Computed values

O interstitial in 1:4:1 (In:Ga:Zn) amorphous In-Ga-Zn oxide, at a site where it rests at charge 0 as a peroxide ion, with O bonded to Ga at 2.06 Å, In at 2.26 Å, Zn at 2.29 Å, and O bonded to Ga at 1.97 Å, In at 2.17 Å
functional: HISS
remark: a learned potential made the glass; not checked against measurements, and a related check on crystals missed; a single hole may be bound too weakly; one site in one model
effective correlation energy U_eff: -1.62 eV

the reaction Cu(hfac)2* → Cu(hfac)* + hfac* on Al-terminated θ-CuAl2(001), hfac: hexafluoroacetylacetonate
functional: r2SCAN+rVV10//rev-vdW-DF2
remark: this method puts whole depositions too far uphill; the surface itself rearranges
energy of reaction with all species adsorbed separately: -0.97 eV

gas-phase reaction Rh(acac)3 + H2O → Rh(OH)(acac)2 + Hacac, acac: acetylacetonato
functional: ωB97M(2)//PBE0-D3(BJ)
remark: not checked against measurements
ΔH_298K for the reaction: 175.1 kJ/mol

aqueous oxidation of the Si-H bond of Si(OSiH3)3-H (a cluster model of silicon's native oxide) by H2O2 with HF, 3 further explicit waters, etchant at 1 mol/L, its parts already together, multistep oxidation
functional: r2SCAN-D4/SMD//B3LYP-D4
remark: this method missed its lab check; in ωB97M-V/SMD it lies below a neighboring minimum, so is no barrier from that side
activation free energy ΔG‡ from the isolated reactants to TS1 at 25 °C (H transfer with formation of the Si-O bond): 66.5 kJ/mol

polar orthorhombic (Pca21) Hf0.5Zr0.5O2 with Y on 6.25% of the cation sites, Sc on 6.25% of the cation sites and compensating vacancies on 3.12% of the O sites, stress-free, one quasi-random Hf14Zr14Y2Sc2O62 cell, single domain, axis 1 the long one and 3 along the polarization as counted from fluorite
functional: DFT (PBEsol)
remark: not checked against measurements; the polar phase is strongly distorted
piezoelectric tensor component e31: 4.02 C m⁻²
piezoelectric tensor component e32: -0.50 C m⁻²
piezoelectric tensor component e15: 0.31 C m⁻²
piezoelectric tensor component e24: 1.50 C m⁻²

Si(100)-p(2×2) (clean, buckled dimers), O atom (in Cl2OW; bonded to W, and to Si of the surface) of reacted WOCl4 (split into Cl2OW (on Si) and 2 × Cl (on Si)), coverage 0.85 per nm²
functional: r2SCAN+rVV10
remark: other products may be lower
d(O–W): 1.85 Å
adsorbate–surface O–Si bond length: 1.72 Å
height along the surface normal, measured from the adsorbate-free slab's topmost heavy atom: 1.4 Å

MgO in the B1 (NaCl) phase, (001) film at 0% biaxial strain, space group Fm-3m
functional: DFT-LDA
remark: not checked against measurements
ΔE_strain relative to the unstrained structure: 0.0 meV per formula unit
mean in-plane stress σ_∥ (tension positive): 0.0 GPa

H⁻ formation from gaseous CH2FO by electron-induced ion-pair dissociation, leaving HCOF⁺, parent molecule: fluoromethoxy radical
functional: r2SCAN-D4//ωB97X-D3(BJ)
remark: not checked against measurements
0 K thermochemical limit for the reaction: 11.98 eV

α-aluminum(III) oxide, La substitutional on Al (LaAl), charge +2, spin 1, about C1 symmetry, nucleus: La with 10 O at 2.13 to 3.02 Å, part of the defect, 4.14 Å from the atom with the most spin
functional: PBEsol on HSE06 geometries
remark: the isotropic part lacks core polarization
A_iso(¹³⁹La): 9.92 MHz
axial component T of the ¹³⁹La A-tensor (A∥ = a_iso + 2T): 21.0 MHz

β-Ga2O3 in C2/m, Ni on Ga's site, charge -1, spin 1, on the Ga site with 6 O at a mean 2.00 Å, about Cs symmetry, nucleus: Ga with 6 O at 1.90 to 2.12 Å, 3.02 Å from the atom with the most spin, mean of 2 alike
functional: DD-PBE0 on HSE06 geometries
⁶⁹Ga quadrupolar coupling constant C_Q: -8.21 MHz
site spin magnetisation (Voronoi-cell integration): 0.000 electrons

surface of dried amorphous SiO2, with exposed Si atoms under strain and 1.4 free OH per square nanometre, surface O atom (bonded to Si, and to B of the adsorbate; 0.9 Å below the adsorbate-free surface's top heavy atom) beside reacted BF3 (split into BF2 (on O) and F (on Si)), coverage 0.69 per nm²
functional: r2SCAN+rVV10
remark: one small patch, and a learned potential made the glass; the surface is metastable, as it has a lower form; other products may be lower
d(O–Si): 1.64 Å
surface–adsorbate O–B bond length: 1.33 Å

bare (110) surface of rutile SnO2, ligand transfer O* + CCl4 → O-CCl3* + Cl*, which hands Cl to a top Sn atom (originally bonded to 5 O), 1.29 nm² cell
functional: r2SCAN+rVV10
remark: sensitive to the slab's thickness; the saddle covers only part of the step; the saddle may be that of another motion
ZPE correction to the activation energy from the adsorbed state: 0.00 eV
difference in zero-point vibrational energy between the transition state and the separated reactants: 0.03 eV

insertion reaction MoO2F2 + SiH2 → MoO2(SiH2F)F in the gas phase
functional: PW6B95-D3(BJ)//ωB97X-D3(BJ)
remark: the same calculation in ωB97M-V missed its lab check on transition metals' reaction enthalpies; a species has a lower, rearranged form
298 K reaction enthalpy: -238.4 kJ/mol

fluorinated bixbyite In2O3(111) surface with 3.4 bridging F/nm², etch step *InF + HCl(g) → *InF-Cl + H (on 1 O) (HCl splitting its H-Cl bond), at a site with one In that starts bonded to O at 2.15, O at 2.16, O at 2.20, O at 2.25, O at 2.27 and F at 2.28 Å, 1.78 nm² cell
functional: rev-vdW-DF2//r2SCAN+rVV10
remark: not checked against measurements; other bonds change too; the product isn't quite the equation's
energy of the product state with respect to the non-interacting reactants: -1.20 eV

Ni(CO)2 adsorbed on Ni(111)
functional: RPBE//rev-vdW-DF2
remark: the same calculation in rev-vdW-DF2 missed its lab check
E_f (vs. Ni(s), CH4(g), H2O(g), H2(g)): 3.66 eV

gas-phase dissociative electron attachment e⁻ + MoCl(OMe) → Mo(OMe) + Cl⁻
functional: B2GP-PLYP-D3(BJ)//ωB97X-D3(BJ)
remark: not checked against measurements
0 K thermochemical limit for the reaction: 0.86 eV

Ruddlesden–Popper (RP) compound Ca2SnO4, stress-free, space group Pbca
functional: DFT (PBEsol)
remark: not checked against measurements
lowest non-acoustic phonon frequency at the gamma point (28-atom cell, LO-TO splitting omitted): 74 cm^-1
ω_max(Γ) (optical modes, 28-atom cell, no LO-TO splitting): 653 cm^-1

amorphous phase of In-Ga-Zn-O with 3:1:2 cation stoichiometry, O atom (bonded to 2 Ga and 1 Zn; 2.80 Å from the defect) at an O vacancy holding one H (charge +1; as H on metal; the missing O was bonded to 1 In, 1 Ga and 2 Zn; nearest metals Ga at 1.7 Å, In at 2.2 Å, Zn at 2.9 Å, Zn at 3.0 Å and Zn at 3.0 Å)
functional: DFT (r2SCAN)
remark: not checked against measurements; a learned potential made the glass; includes a lasting rearrangement of the glass; without the cell's charged background, about 0.2 eV higher per unit of positive charge; with the core hole its sign may differ
O 1s XPS binding energy shift (initial-state approximation) referenced to the mean of all O sites in the defect-free film: 0.07 eV
initial-state contribution to the O 1s binding energy shift, referenced to the same atom with no defect present: 0.15 eV

homogeneous gas-phase silylation step WCl5 + SiH2Cl2 → W(SiHCl2)Cl4 + HCl
functional: PBE0-D3(BJ)//ωB97X-D3(BJ)
remark: not checked against measurements; strong spin-orbit coupling is left out
activation enthalpy ΔH‡ at 298 K for the doublet pathway from isolated reactants: 105.2 kJ/mol

aqueous conversion of [Al(C6H8N3O2)(H2O)3]²⁺ (octahedral, singlet, ligand bound by 1 amine N, 1 carboxyl O and 1 ring N, protonated at ring N) to [Al(C6H9N3O2)(OH)(H2O)3]²⁺ (octahedral, singlet, ligand bound by 1 carboxyl O and 1 ring N, protonated at amine N and ring N), balanced by liquid water; ligand, in any protonation state: L-histidinate
functional: LC-ωPBE-D3(BJ)/SMD//B3LYP-D4 with no outer waters
remark: not checked against measurements
standard free energy change ΔG° at 25 °C: 20.5 kJ/mol

lanthanum–gallium co-doped tetragonal ZrO2 (P42/nmc), on 3.12% and 3.12% of cation sites respectively, with 1.56% of O sites vacant as compensation, stress-free, one quasi-random Zr30LaGaO63 cell
functional: hybrid DFT (HSE06)
remark: the same calculation in r2SCAN+rVV10 missed its lab check; the tetragonal cell is distorted, and is tetragonal only on average
mean static dielectric constant at fixed strain: 41.5
lowest principal low-frequency permittivity at constant strain, electronic plus ionic: 20.2
ε_2^S (static, ε_1^S ≤ ε_2^S ≤ ε_3^S, principal values): 45.4
maximum principal value of the clamped static dielectric tensor (constant strain): 59.0

aqueous cleavage of the In-O bond of In(OH)2(H2O)-OSn(OH)3 (a cluster model of an oxide of In, Ga, Zn or Sn, such as IGZO or ITO) by H2O2 (keeping its O-O bond), 3 further explicit waters, etchant at 1 mol/L, a path on which the metal first binds the new group
functional: ωB97M-V/C-PCM//B3LYP-D4
remark: this method missed its lab check; includes the metal's uptake of water; the metal may hold too few waters; forms with a further bridge, which can be much lower, were left out
Gibbs free energy of the reactant complex relative to the separated reactants at 25 °C: -73.0 kJ/mol
ΔG‡(TS1) vs. separated reactants (In–O formation, 25 °C): -71.4 kJ/mol
free energy of intermediate 1 (bond not yet cleaved, new ligand other than water bound to the metal) at 25 °C with respect to the separated reactants: -91.9 kJ/mol
Gibbs energy ΔG at 25 °C of transition state 2 (2 hydrogen transfers) referenced to infinitely separated reactants: -76.3 kJ/mol
relative Gibbs energy ΔG of INT2 (bond uncleaved, incoming non-water group bound to the metal, 25 °C, separated reactants as zero): -94.0 kJ/mol
ΔG(TS3, In–O cleavage) vs. separated reactants at 25 °C: -41.0 kJ/mol

amorphous InGaZnO4 of low density (5.53 g/cm³), In atom (bonded to 4 O; 3.59 Å from the defect) at interstitial H (charge -1; as H on metal; nearest metals In at 1.8 Å, In at 2.3 Å, Ga at 3.2 Å, Zn at 3.5 Å and Ga at 3.5 Å)
functional: DFT (r2SCAN)
remark: such values missed their lab check, which had only other elements; a learned potential made the glass; usually not the lowest form at this charge
¹¹⁵In quadrupolar coupling constant C_Q: 174 MHz
EFG asymmetry parameter η: 0.38

amorphous Si3N4 with 4.3 NH2 and 4.3 NH per nm², reaction WF6 → WF5* + F* at a full inhibitor layer of acetylacetone (enol) (bound by Hacac + NH2* → C5H7O2* + NH3; 3.4 per nm²), 1.16 nm² cell, gas at 10 Pa
functional: transition-state theory on rev-vdW-DF2//r2SCAN+rVV10
remark: not checked against measurements; from a constrained structure, not a true saddle; its edge-sharing tetrahedra may be unusually reactive; its electronic state is in doubt; one patch of a glass that a learned potential made; the slab has a lower form; with estimated vibrations
Arrhenius activation energy of the reaction from the adsorbed state at 400 °C: 1.70 eV
log k (base 10, k in s⁻¹) for the surface reaction from the adsorbed state at 400 °C: 0.0
log10 of forward reaction events per site per second at 400 °C, disregarding the reverse reaction: -10.4

bare C54-TiSi2(001), C atom (bonded to 3 H and C, and to Ti of the surface; one of 2 alike) of intact adsorbed GaEt3, coverage 0.64 per nm²
functional: r2SCAN+rVV10
remark: the thin slab distorts; the surface is metastable, as it has a lower form; at best metastable, as a reacted form is lower
smallest bonded C–H distance: 1.09 Å
maximum bond distance r_max(C–H): 1.11 Å
C–C bond length: 1.53 Å
adsorbate–surface C–Ti bond length: 2.76 Å
height along the surface normal, measured from the adsorbate-free slab's topmost heavy atom: 2.7 Å

O vacancy near the interface of amorphous Al2O3 on the (001) surface of bixbyite In2O3, 1.1 Å into the amorphous Al2O3 from interface 2, total charge 0, reaction: the O vacancy + H2 → 2 H on its cations
functional: RPBE
remark: one path at one site in one model; an end point may not be fully relaxed; may include a change elsewhere in the stack; not checked against measurements
initial-state energy, E_IS, with the lone neutral site and H2 in the gas phase as the energy zero: 1.15 eV
E_FS − E(site⁰) − E(H2, gas): 0.31 eV

the gas-phase dissociation CF2Cl2⁺ → CFCl2⁺ + F
functional: ωB97M-V//ωB97X-D3(BJ)
remark: not checked against measurements
dissociation energy D_0: 1.44 eV

amorphous phase of In-Ga-Zn-O with 5:1:3 cation stoichiometry, O atom (of a hydroxyl; neighbours Zn at 2.25 Å (which has 5 O), In at 2.33 Å (6 O), In at 2.48 Å (5 O); H at 0.969 Å; 0.97 Å from the defect) at interstitial H (charge +1; as a hydroxyl; nearest metals Zn at 2.6 Å, In at 2.8 Å, Zn at 2.8 Å, In at 2.9 Å and Ga at 3.0 Å)
functional: LAK ΔSCF on r2SCAN geometries
remark: a learned potential made the glass; includes a lasting rearrangement of the glass; without the cell's charged background, about 0.2 eV higher per unit of positive charge
ΔE_B(O 1s) with respect to the pristine-film O average: 1.34 eV

Co(0001), with a full layer of H in fcc hollows, band of the in-plane vibration of H bonded to three Co (the 4th highest in wavenumber of 4 such; 6 modes per cell), 0.8 nm² cell
functional: r2SCAN+rVV10
remark: not checked against measurements
I_IR per cell (E ⊥ surface): 0.0 km/mol

bare Mo(110) surface, surface Mo atom (bonded to 10 Mo, and to 2 C of the adsorbate; level with the adsorbate-free surface's top heavy atom; one of 2 alike) beside the adsorbed product of the step W(CO)5* → W(CO)4* + CO* (earlier: W(CO)6 dissociates at its bond to CO), coverage 0.89 per nm²
functional: r2SCAN on r2SCAN+rVV10 geometries
remark: the product may have lower forms
Bader effective charge of molybdenum in the ground state: 0.39 e
net Bader charge of the core-ionized molybdenum atom, core-hole charge included: -0.10 e
range of initial-state Mo 3d5/2 core-level shifts among like atoms (max − min): 0.30 eV

aqueous-phase scission of the Si-C linkage by F⁻ in the SiF3-CH3 cluster representing a low-κ organosilicate dielectric, 3 further explicit waters, etchant at 1 mol/L, associative path
functional: ωB97M-V/SMD//B3LYP-D4
remark: this method missed its lab check
electronic energy ΔE of the prereaction complex referenced to the free reactants: -18.2 kJ/mol
electronic energy of the first transition state relative to the separated reactants (Si-F forms and Si-O forms): 26.6 kJ/mol
ΔE_elec of the intermediate (adduct) vs. separated reactants: -57.3 kJ/mol
electronic energy of the second transition state (Si–C bond breaking with hydrogen transfer) with respect to the isolated reactants: 55.7 kJ/mol
electronic energy ΔE of the product complex referenced to the free reactants: -167.4 kJ/mol

a-GaZnO (Ga:Zn = 1:1), Ga atom (bonded to 4 O; 3.94 Å from the defect) at interstitial H (charge -1; as H on metal; nearest metals Zn at 1.7 Å, Zn at 1.9 Å, Ga at 2.4 Å, Ga at 3.2 Å and Zn at 3.3 Å)
functional: DFT (r2SCAN)
remark: such values missed their lab check; a learned potential made the glass; usually not the lowest form at this charge
⁷¹Ga quadrupolar coupling constant C_Q: -20.2 MHz
EFG asymmetry parameter η: 0.80